First-principles data

A neutral V_{Al} center in rhombohedral aluminum arsenite (AlAsO3) (space group R-3, #148) was studied in r2SCAN meta-GGA, where its change of the net moment by a vacancy equals 1 μB.

Within r2SCAN+rVV10, a neutral V_{Te} center in monoclinic niobium ditelluride (space group C2/m, #12) is found to have a change of the net moment by a vacancy of 0.00 μB.

Within r2SCAN+U, a neutral V_{Mn} center in monoclinic MgMnO12P3Ti (space group Cc, #9) is found to have a change of the net moment by a vacancy of -7 μB.

Within r2SCAN meta-GGA, a neutral V_{Cu} center in rhombohedral Au12Cu6Li (space group R-3, #148) is found to have a change of the net moment by a vacancy of 0.00 μB.

Within r2SCAN meta-GGA, a neutral V_{S} center in monoclinic ordered GeSe0.8S0.2 (space group C2/m, #12) is found to have a change of the net moment by a vacancy of 0.00 μB.

A neutral V_{Al} center in orthorhombic ordered Sr0.5Ca0.5Al2O4 (space group Imm2, #44) was studied in r2SCAN meta-GGA, where its change of the net moment by a vacancy equals 1 μB.

Within r2SCAN meta-GGA, a neutral v_{O} center in triclinic MgO10V5 (space group P-1, #2) is found to have a change of the net moment by a vacancy of 2 μB.

A neutral V_{N} center in orthorhombic CdNY3 (space group Imma, #74) was studied in r2SCAN meta-GGA, where its change of the net moment by a vacancy equals 0.00 μB.

A neutral V_{Te} center in orthorhombic AgCs2TaTe4 (space group Fddd, #70) was studied in r2SCAN+rVV10, where its change of the net moment by a vacancy equals 0.00 μB.

A neutral V_{N} center in rhombohedral DyN2U (space group R-3m, #166) was studied in r2SCAN meta-GGA (remark: 4f moments left out), where its change of the net moment by a vacancy equals 0.89 μB.

Within r2SCAN+rVV10, a neutral V_{S} center in tetragonal ordered Hg0.2Cd0.8S (space group I-4, #82) is found to have a change of the net moment by a vacancy of 0.00 μB.

Within r2SCAN+rVV10, a neutral V_{Si} center in monoclinic Cs2S3Si (space group C2/m, #12) is found to have a change of the net moment by a vacancy of 0.00 μB.

Within r2SCAN meta-GGA, a neutral V_{O} center in orthorhombic Co9Cu3O16 (space group C222, #21) is found to have a change of the net moment by a vacancy of 0.01 μB.

Within r2SCAN meta-GGA, a neutral v_{N} center in hexagonal GaN2V3 (space group P6_3/mmc, #194) is found to have a change of the net moment by a vacancy of 0.00 μB.

A neutral V_{Se} center in trigonal Bi2In2Se5 (space group P3m1, #156) was studied in r2SCAN+rVV10, where its change of the net moment by a vacancy equals 0.00 μB.

Within r2SCAN meta-GGA, a neutral O vacancy in Ba2MgMoO6 (space group Fm-3m) (remark: unsure) is found to have a change of the net moment by a vacancy of 0.00 μB.